Simulation summary

Compound  Symmetry  Case  Method  Remark  Result
HfZr2Rh3  Immm  (001) surface, 14.9 Å film  PBEsol  -  average DOS within approximately ±0.2 eV of the Fermi level 0.558 states/eV per atom
TiSi$_{2}$C$_{3}$  Cm  neutral $\mathrm{C_{i}}$, supercell size: 48 atoms  LDA  -  calculated widest DOS gap near the Fermi level E$_{F}$ 0.837 eV; calculated E$_{LUMO}$ − E$_{HOMO}$ 0.837 eV
MgCu5  P6/mmm  -  r²SCAN  -  unit-cell parameter a 4.812 Å; lattice constant c 4.059 Å
CaPdAs$_{2}$  Cmcm  (001) facet, 4.6 Å thick layer  PBEsol  -  calculated E$_{g}$ 0.00 eV
1T-NbTe2  P-3m1  Ti substituting for Nb, 1 in 9  OFR2  doubtful: it includes the strain energy of another functional's geometry  substitution energy E$_{sub}$ -0.92 eV
Mg$_{2}$Al$_{4}$Ti$_{2}$SO$_{11}$  P1  middle pair  HSE06  doubtful: the cells may differ in a second way, such as a distortion that only some of them made, so their differences needn't come from the stated change  calculated widest DOS gap near the Fermi level E$_{F}$ 4.402 eV; calculated E$_{LUMO}$ − E$_{HOMO}$ 4.402 eV; pair interaction energy E$_{int}$ (negative values indicate attraction) -0.277 eV
Pd$_{3}$Se$_{2}$  R32  (0001) facet, 10.4 Å thick layer  r²SCAN  -  E$_{vac}$ − E$_{F}$ 5.25 eV
Hf$_{2}$ZnN  -  (11-20)-cut slab, slab thickness of about 10 Å, surface indexed in the ordered cell  PBEsol  -  average DOS within approximately ±0.2 eV of the Fermi level 0.497 states/eV per atom
RuCu$_{3}$Ni$_{5}$  Imm2  -  r²SCAN  -  theoretical density 9.575 g/cc; mean NN distance 2.473 Å; unit-cell parameter a 3.574 Å; lattice constant b 7.536 Å; lattice constant c 7.538 Å; mean nearest-neighbour (NN) distance of nickel for a coordination number of 12 2.513 Å
Au$_{2}$CuAgS$_{8}$  P2  -  LC-ωPBE  -  median of the optical transition energies 9.107 eV
BaSi$_{2}$  P6/mmm  $\mathrm{Ni_{Si}}$, 1/24 substitution  PET-OMat-S (machine-learned potential)  -  substitution energy E$_{sub}$ -0.96 eV
Cs$_{2}$TlMnCl$_{6}$  Fm-3m  -  PET-OMat-S (machine-learned potential)  -  heat of formation -1.62 eV per atom
Hf$_{3}$S$_{5}$Te  R3  -  r2SCAN+D3(BJ)  -  conduction-band effective mass 0.59 m0
Mg$_{2}$Cu$_{3}$P  P6$_{3}$/mmc  -  r2SCAN+SOC  -  average DOS within approximately ±0.4 eV of the Fermi level 0.201 states/eV per atom
ordered Ba$_{0.5}$Sr$_{0.25}$Ca$_{0.25}$Se$_{0.25}$S$_{0.75}$  Pm  -  HSE06  -  theoretical density 4.023 g/cc; mean NN distance 3.034 Å; unit-cell parameter a 7.593 Å; lattice constant b 4.373 Å; lattice constant c 7.617 Å; lattice angle β of the conventional cell 109.5 degrees
stannite Cu$_{2}$CdGeS$_{4}$  -  (100) facet, 13.6 Å thick layer  SG4  -  EA 4.96 eV
Ba$_{2}$Zn$_{3}$Ga$_{4}$Sn  P-4m2  neutral $\mathrm{Ba_{i}}$, supercell size: 30 atoms  optB88-vdW  -  average DOS within approximately ±0.4 eV of the Fermi level 0.305 states/eV per atom
Ba$_{4}$PbSeI$_{2}$  P2/m  $\mathrm{Cl_{I}}$ (site 1 of 2), 1/8 substitution  PBEsol  -  substitution energy E$_{sub}$ -0.40 eV
K$_{2}$CoS$_{2}$  Ibam  $\mathrm{Sr_{K}}$, 1/12 substitution  HSE06  not the ground state  calculated widest DOS gap near the Fermi level E$_{F}$ 1.531 eV; calculated E$_{LUMO}$ − E$_{HOMO}$ 1.531 eV; cell spin magnetic moment 17 μ_B; largest atomic spin magnetic moment 2.582 μ_B
Y$_{2}$PtSi  P2$_{1}$/m  (001) facet, 21.9 Å thick layer  HSEsol+SOC  -  average DOS within approximately ±0.2 eV of the Fermi level 0.252 states/eV per atom
MgPb3S4  R-3m  neutral Pb vacancy (site 2 of 2), 32-atom cell, from the pure elements  LDA  -  defect formation enthalpy ΔH$_{f}$ 2.17 eV
rutile-type SiO$_{2}$  -  neutral $\mathrm{O_{i}}$, supercell of 24 atoms, under oxygen-rich conditions  MACE-MPA-0 (machine-learned potential)  -  defect formation enthalpy ΔH$_{f}$ 5.37 eV
half-Heusler LiZnAs  F-43m  neutral $\mathrm{V_{As}}$, supercell size: 48 atoms  r2SCAN+D4  doubtful  cell spin magnetic moment 0.337 μ_B; largest atomic spin magnetic moment 0.018 μ_B
Ti$_{2}$Cr$_{2}$C$_{3}$N  R-3m  -  SevenNet-l3i5 (machine-learned potential)  -  bulk modulus B 266 GPa